DFT results

crystal; symmetry; theory; result
PaZrSe4; C2/m; HSE; calculated min. direct gap 0.88 eV
LiCaYS3; C2/m; HSE; "calculated min. direct gap 2.69 eV; calculated energy gap including spin-orbit interaction 2.45 eV"
CuMnOSe; P4/nmm; HSE; calculated min. direct gap 1.97 eV
Tl2BaMnBr6; P2_1/c; r2SCAN+U+rVV10; "calculated min. direct gap 3.94 eV; calculated energy gap including spin-orbit interaction 3.64 eV"
Cs7NbIn3As5; P-1; HSE; "calculated min. direct gap 1.70 eV; calculated energy gap including spin-orbit interaction 1.65 eV"
Pb2ZnNpO8; Cmmm; r²SCAN; "calculated min. direct gap 1.34 eV; calculated energy gap including spin-orbit interaction 1.22 eV"
PdTeIBr; P-1; HSE; "calculated min. direct gap 1.26 eV; calculated energy gap including spin-orbit interaction 0.76 eV; calculated SOC-corrected minimum direct gap 1.24 eV"
CeAcS3; Pnma; r2SCAN+rVV10; "calculated min. direct gap 0.10 eV; calculated energy gap including spin-orbit interaction 0.09 eV"
RaMnO2Br; Cmcm; HSE; "calculated min. direct gap 4.67 eV; calculated energy gap including spin-orbit interaction 4.59 eV"
Ba3SnI8; C222; r2SCAN+rVV10; "calculated min. direct gap 3.46 eV; calculated energy gap including spin-orbit interaction 3.19 eV"
Cs2AgSc3F12; R-3m; HSE; "calculated min. direct gap 5.62 eV; calculated energy gap including spin-orbit interaction 5.40 eV; calculated SOC-corrected minimum direct gap 5.50 eV"
Ca3Sb2Te2S4; R-3m; HSE; "calculated min. direct gap 1.54 eV; calculated energy gap including spin-orbit interaction 1.24 eV; calculated SOC-corrected minimum direct gap 1.24 eV"
Sn3MoF9; Cc; HSE; calculated min. direct gap 3.17 eV
C32H32N2O4Zn; C2; HSE; "calculated min. direct gap 2.97 eV; calculated energy gap including spin-orbit interaction 2.92 eV"
C14H8Br2N2O2Re; P-1; HSE; calculated min. direct gap 1.40 eV
LaZnInSe3; P2_1/m; HSE; "calculated min. direct gap 2.20 eV; calculated energy gap including spin-orbit interaction 2.01 eV"